First-principles data

β-silicon nitride, B-C pair (B_Si–C_N), charge -1, spin 1/2, on the N site with 3 Si at a mean 1.73 Å, about Cs symmetry, nucleus: N with 3 Si at 1.73 to 1.74 Å, 2.86 Å from the atom with the most spin, mean of 2 alike by HSE06 → smallest-magnitude principal value of the ¹⁴N hyperfine tensor 3.36 MHz, intermediate-magnitude principal value of the ¹⁴N hyperfine tensor 3.36 MHz, ¹⁴N hyperfine A-tensor eigenvalue with the largest absolute value 11.9 MHz, core polarisation term of the ¹⁴N isotropic HFCC -2.63 MHz
wurtzite gallium nitride in P6₃mc, vacancy-vacancy pair (Va_Ga–Va_N), charge -1, spin 1/2, about C1 symmetry, nucleus: N with 4 Ga at 1.95 to 1.96 Å, 2.98 Å from the atom with the most spin by HSE06 → smallest-magnitude principal value of the ¹⁴N hyperfine tensor 2.72 MHz, intermediate-magnitude principal value of the ¹⁴N hyperfine tensor 2.72 MHz, ¹⁴N hyperfine A-tensor eigenvalue with the largest absolute value 8.97 MHz, core polarisation term of the ¹⁴N isotropic HFCC -1.96 MHz
c-boron nitride, vacant B site (Va_B), charge -1, spin 1, about Cs symmetry, nucleus: N with 4 B at 1.56 to 1.59 Å, 2.45 Å from the atom with the most spin, mean of 4 alike by HSE06 → smallest-magnitude principal value of the ¹⁴N hyperfine tensor 2.42 MHz, intermediate-magnitude principal value of the ¹⁴N hyperfine tensor 2.45 MHz, ¹⁴N hyperfine A-tensor eigenvalue with the largest absolute value 6.14 MHz, core polarisation term of the ¹⁴N isotropic HFCC -1.11 MHz
Si2N2O in Cmc21, F on O's site next to a vacancy of Si, charge -2, spin 1/2, about C1 symmetry, nucleus: N with 2 Si at 1.62 to 1.63 Å, 3.0 Å from the atom with the most spin by HSE06 → smallest-magnitude principal value of the ¹⁴N hyperfine tensor 14.7 MHz, intermediate-magnitude principal value of the ¹⁴N hyperfine tensor 14.9 MHz, ¹⁴N hyperfine A-tensor eigenvalue with the largest absolute value 24.3 MHz, core polarisation term of the ¹⁴N isotropic HFCC -2.79 MHz